Within GGA-PBEsol, In4AlN2As3 [Cm] is found to have an electronic DOS in a window of about ±0.2 eV centered on the Fermi energy of 0.102 states/eV per atom.

Within rVV10, 1T-niobium ditelluride is found to have an electronic DOS in a window of about ±0.2 eV centered on the Fermi energy of 0.708 states/eV per atom and a mean Fermi velocity ⟨vF⟩ of 4.148 10⁵ m/s.

Ba2CuP2 [Cmc21] (+3% shear strain between [100] and [001]) was studied in HSE (remark: doubtful: the run may have ended in a false, metastable or unconverged electronic or spin state), where its electronic DOS in a window of about ±0.2 eV centered on the Fermi energy equals 0.372 states/eV per atom.

NbCoSe2 [P-4m2, No. 115] (+3.6% (001) biaxial strain) was studied in HSE, where its electronic DOS in a window of about ±0.2 eV centered on the Fermi energy equals 0.356 states/eV per atom, its spin polarization P close to the Fermi level equals 21.74 % and its maximum local spin moment equals 1.906 Bohr magnetons.